First-principles data

* otherwise H-passivated Si(001)-2×1 surface with rebonded SB steps, reaction SiH4(g) → SiH3* + H* (dissociative adsorption) at two neighbouring rebonded atoms at a step's foot (bare Si and bare Si), 4.73 nm² supercell: HSE06-D3(BJ)//r²SCAN+rVV10 (remark: r2SCAN+rVV10 missed its lab check on barriers) forward reaction barrier from the adsorbed state 0.08 eV, ΔE‡ measured from the infinitely separated reactants -0.23 eV, E_a,rev 2.39 eV, E_a,overall (largest energy increase from any state to a later one) 0.08 eV
* a-InGaZnO₄ model prepared by cooling at 3 K/ps, O atom (bonded to 1 In, 1 Ga and 1 Zn; 3.67 Å from the defect) at an O vacancy (charge +2; the missing O was bonded to 2 In, 1 Ga and 1 Zn; nearest metals In at 2.0 Å, Zn at 2.1 Å, Ga at 2.3 Å, In at 2.8 Å and In at 2.8 Å): r²SCAN (remark: such values missed their lab check; a learned potential made the glass; includes a lasting rearrangement of the glass) ¹⁷O quadrupolar coupling constant C_Q 3.99 MHz, asymmetry parameter η of the electric field gradient tensor 0.34